Computed values

Crystal  Space group  System  Theory  Result
trigonal Hf₂Zr₂NbS₁₀  P3̄m1  neutral vacancy on the zirconium sublattice (VZr), supercell of 45 atoms  r2SCAN+D3(BJ)  average outward displacement of the defect's nearest neighbors -0.268 Å; maximum host-atom displacement 1.033 Å
trigonal Ti₆AuAs₂  P31m  neutral titanium on the arsenic site (TiAs), supercell of 27 atoms  r2SCAN  average outward displacement of the defect's nearest neighbors 0.059 Å; maximum host-atom displacement 0.241 Å
orthorhombic La₂PdAs  Cmcm  neutral vacancy on the arsenic sublattice (VAs), supercell of 32 atoms  r2SCAN  average outward displacement of the defect's nearest neighbors 0.028 Å; maximum host-atom displacement 0.079 Å
cubic Pd₃Sb₂S₂  I2₁3  neutral palladium on the antimony site (PdSb), supercell of 28 atoms  r2SCAN  average outward displacement of the defect's nearest neighbors 0.083 Å
rhombohedral VTiCN  R3m  neutral vacancy on the carbon sublattice (v_C) (next to 6 V), supercell of 32 atoms  r2SCAN  average outward displacement of the defect's nearest neighbors 0.122 Å; maximum host-atom displacement 0.143 Å
cubic YSc₇  Fm3̄m  neutral vacancy on the scandium sublattice (VSc) (next to 10 Sc and 2 Y), supercell of 32 atoms  r2SCAN  average outward displacement of the defect's nearest neighbors 0.016 Å; maximum host-atom displacement 0.114 Å
orthorhombic Au₂Ag₇InSn₂  Amm2  neutral vacancy on the tin sublattice (VSn) (next to 6 Ag, 2 In and 4 Sn), supercell of 36 atoms  r2SCAN  average outward displacement of the defect's nearest neighbors -0.076 Å; maximum host-atom displacement 0.177 Å
tetragonal FrTl₂Cl₃  I4/mmm  neutral vacancy on the chlorine sublattice (VCl) (next to 1 Fr and 5 Tl), supercell of 30 atoms  r2SCAN  average outward displacement of the defect's nearest neighbors -0.114 Å; maximum host-atom displacement 0.795 Å
Ba5SbP2  Fmmm  neutral Sb vacancy, 32-atom cell  r2SCAN  average outward displacement of the defect's nearest neighbors 0.081 Å; maximum host-atom displacement 0.647 Å
orthorhombic FeCo₅Al₆  Cmmm  neutral aluminum on the cobalt site (AlCo) (site 3 of 3), supercell of 36 atoms  r2SCAN  average outward displacement of the defect's nearest neighbors 0.092 Å; maximum host-atom displacement 0.100 Å
trigonal BaSrPt  P3m1  neutral vacancy on the barium sublattice (VBa), supercell of 27 atoms  r2SCAN  average outward displacement of the defect's nearest neighbors 0.057 Å; maximum host-atom displacement 0.075 Å
hexagonal LaAg₃In₂  P6₃/mmc  neutral vacancy on the lanthanum sublattice (VLa), supercell of 36 atoms  r2SCAN  average outward displacement of the defect's nearest neighbors -0.106 Å; maximum host-atom displacement 0.262 Å
NbWRuCo5  Pmm2  neutral W-on-Nb antisite, 32-atom cell  r2SCAN  average outward displacement of the defect's nearest neighbors -0.028 Å; maximum host-atom displacement 0.032 Å
orthorhombic PBr₅ (phosphorus(V) bromide)  Pbcm  neutral vacancy on the phosphorus sublattice (VP), supercell of 48 atoms  PBEsol  average outward displacement of the defect's nearest neighbors -0.289 Å; maximum host-atom displacement 3.074 Å
Zr8Ga4CN3  P-3m1  neutral N vacancy (site 2 of 2), 48-atom cell  r2SCAN  average outward displacement of the defect's nearest neighbors 0.072 Å; maximum host-atom displacement 0.085 Å
SnGe4Si  Pm  neutral Si-on-Ge antisite (site 2 of 8), 24-atom cell  r2SCAN  average outward displacement of the defect's nearest neighbors -0.037 Å; maximum host-atom displacement 0.043 Å